Calculated properties

According to RPBE on r2SCAN geometries, a lattice Si atom given an initial recoil energy in silicon (Fd-3m, #227) (PKA bonded to 4 Si, 144-atom supercell, T = 0 K, recoil about 3° off [-2-1-1] and 59° from the direction to a bonded neighbor, impact parameter 0.8 Å with the Si atom 4.4 Å ahead, single trajectory at a PKA energy of 11.9 eV) (remark: not checked against measurements) has a trajectory maximum of E_pot − E_pot(perfect crystal) of 9.67 eV.
At the r2SCAN molecular dynamics level, a recoiling Si atom in Si3N4 (β-Si3N4 structure, bonded to 4 N, 182-atom cell at 0 K, kicked about 3° off the line of one of its bonds, away from that neighbour, 68° from pointing at a bonded neighbour, 87° from the c axis, on a line that passes 1.4 Å from the N atom 4.8 Å ahead, one trajectory after a recoil of 39.1 eV) shows an E_pot(t = 3.43 fs) − E_pot(perfect crystal) of 2.67 eV, an E_pot(t = 4.82 fs) − E_pot(perfect crystal) of 3.90 eV, an E_pot(t = 7.68 fs) − E_pot(perfect crystal) of 5.82 eV, an E_pot(t = 11.39 fs) − E_pot(perfect crystal) of 8.51 eV, an E_pot(t = 16.1 fs) − E_pot(perfect crystal) of 12.54 eV and an E_pot(t = 24.9 fs) − E_pot(perfect crystal) of 19.19 eV.
At the RPBE on r2SCAN geometries level, a lattice Al atom given an initial recoil energy in aluminum oxide (corundum structure, PKA coordinated by 6 O, 190-atom supercell, T = 0 K, recoil away from a neighbor about 3° off that bond axis, 14° from the direction to a bonded neighbor, 61° from the c axis, impact parameter 0.5 Å with the O atom 1.9 Å ahead, single trajectory at a PKA energy of 29.7 eV) (remark: not checked against measurements) shows a trajectory maximum of E_pot − E_pot(perfect crystal) of 23.20 eV.